Formula & Symmetry & System & Method & Result \\
\hline
Y2Ni2Ga & Immm & - & r2SCAN meta-GGA & a 4.172 angstrom; lattice parameter b 5.325 angstrom; lattice constant c 8.264 angstrom; mass per unit volume 6.601 g/cm³; mean NN distance 2.636 angstrom; minimum distance between any two atoms 2.480 angstrom \\
Sr2Ag2Ga & C2/c & - & r2SCAN meta-GGA & a 10.35 angstrom; lattice parameter b 6.095 angstrom; lattice constant c 8.629 angstrom; mass per unit volume 5.767 g/cm³; mean NN distance 2.964 angstrom; ∠(a, c) of the conventional cell 102.8 deg \\
Sr2HfPbO6 & P2_1/c & chlorine dopant on an oxygen site (site 2 of 3), 1 in 24 & r2SCAN meta-GGA & a 5.923 angstrom; lattice parameter b 5.993 angstrom; lattice constant c 10.20 angstrom; average distance from the impurity site to the 2 nearest atoms 2.539 angstrom; volume change per atom 4.082 % \\
ordered Cd0.375Zn0.625S0.75Te0.25 & P3m1 & - & r2SCAN meta-GGA & a 4.068 angstrom; lattice constant c 26.68 angstrom \\
TiW7 & Im-3m & - & r2SCAN meta-GGA & a 6.326 angstrom \\
ZrBr2I2 & P-1 & Ta substituting for Zr, 1 in 6 & r2SCAN+D3(BJ) & a 7.009 angstrom; lattice parameter b 7.112 angstrom; lattice constant c 7.899 angstrom; average distance from the impurity site to the 2 nearest atoms 2.441 angstrom; volume change per atom -0.955 % \\
Ga4Al2AsSb5 & P1 & B substituting for Ga (site 2 of 4), 1 in 12 & r2SCAN meta-GGA & a 4.261 angstrom; lattice parameter b 8.523 angstrom; lattice constant c 9.516 angstrom; average distance from the impurity site to the 4 nearest atoms 2.298 angstrom; volume change per atom -2.372 % \\
InBN2 & I-42d & carbon dopant on a nitrogen site, 1 in 16 & r2SCAN meta-GGA & a 4.514 angstrom; lattice constant c 7.649 angstrom; average distance from the impurity site to the 2 nearest atoms 1.646 angstrom; volume change per atom 0.999 % \\
GaSe2 & - & atomically thin sheet & DFT (PBEsol) & a 3.803 angstrom; lattice parameter b 7.662 angstrom; thickness between the outermost atoms 2.979 angstrom \\
Co3Ga2Ge & Cmmm & - & DFT (PBEsol) & a 4.030 angstrom; lattice parameter b 12.11 angstrom; lattice constant c 2.849 angstrom \\
In5Se8 & I-4m2 & - & r2SCAN meta-GGA & a 7.735 angstrom; lattice constant c 11.95 angstrom \\
Y3RhAl3Sn2 & P-62m & - & r2SCAN meta-GGA & a 7.220 angstrom; lattice constant c 4.341 angstrom; mass per unit volume 5.830 g/cm³; mean NN distance 2.794 angstrom; minimum distance between any two atoms 2.686 angstrom \\
ordered Ge3.5Si1.5C3 & Cm & phosphorus dopant on a carbon site (site 1 of 6), 16.7% P & r2SCAN meta-GGA & a 15.61 angstrom; lattice parameter b 3.380 angstrom; lattice constant c 11.11 angstrom; average distance from the impurity site to the 4 nearest atoms 2.421 angstrom; volume change per atom 7.472 % \\
TiNb2V2B6 & Cmmm & - & r2SCAN meta-GGA & a 3.059 angstrom; lattice parameter b 22.10 angstrom; lattice constant c 3.184 angstrom \\
CrCoGe & P63/mmc & Al substituting for Ge, 1 in 12 & r2SCAN meta-GGA & a 4.056 angstrom; lattice constant c 5.293 angstrom; average distance from the impurity site to the 11 nearest atoms 2.598 angstrom; volume change per atom 0.103 % \\
La3Co2Ni4 & C2/m & barium dopant on a lanthanum site (site 2 of 2), 1 in 9 & r2SCAN meta-GGA & a 10.84 angstrom; lattice parameter b 3.977 angstrom; lattice constant c 8.060 angstrom; average distance from the impurity site to the 12 nearest atoms 3.183 angstrom; volume change per atom 1.276 % \\